First-principles data

Within r2SCAN+rVV10, a Cl atom (bonded to Si) of intact adsorbed Si(nPr)Cl3 on hydroxylated anatase TiO2(001) at a terminal OH coverage of 4.7 nm⁻² (at a coverage of 0.78/nm²) (remark: the real surface's full reconstruction is left out) is found to have an internuclear distance of the chlorine-silicon bond of 2.05 Å and a z coordinate relative to the highest non-hydrogen atom of the slab without adsorbate of 2.1 Å. A Cl atom (in ClH2Si; bonded to Si, and to Cu of the surface) of reacted SiH2Cl2 (split into ClH2Si (on Cu) and Cl (on Cu)) on pristine Cu(100) (at a coverage of 0.99/nm²) was studied in r2SCAN+rVV10 (remark: other products may be lower), where its internuclear distance of the chlorine-silicon bond equals 2.17 Å, its Cl–Cu bond length to the surface equals 2.56 Å and its z coordinate relative to the highest non-hydrogen atom of the slab without adsorbate equals 2.4 Å. A Cl atom (in Cl3Si; bonded to Si; accepting 2 H bonds from N; one of 3 alike) of the adsorbed product of the step N-H* + SiCl4 → N-SiCl3* + HCl on TiN(111) with a complete NH monolayer at the would-be N positions (at a coverage of 1.08/nm²) was studied in r2SCAN+rVV10 (remark: an idealized termination; the product may have lower forms), where its internuclear distance of the chlorine-silicon bond equals 2.08 Å, its smallest hydrogen–acceptor separation in hydrogen bonds donated to this atom by nitrogen equals 2.45 Å and its z coordinate relative to the highest non-hydrogen atom of the slab without adsorbate equals 2.8 Å. A Cl atom (bonded to Si; accepting an H bond from N; one of 2 alike) of intact adsorbed SiH2Cl2 on (NH2 + H)/AlN(10-10) (one Al-NH2 bond per top Al, one N-H bond per top N) (at a coverage of 1.08/nm²) was studied in r2SCAN+rVV10 (remark: partly dissociated, with a bond stretched by over 18%), where its internuclear distance of the chlorine-silicon bond equals 2.44 Å, its H···A contact length of the accepted hydrogen bond (D = N) equals 2.30 Å and its z coordinate relative to the highest non-hydrogen atom of the slab without adsorbate equals 1.4 Å.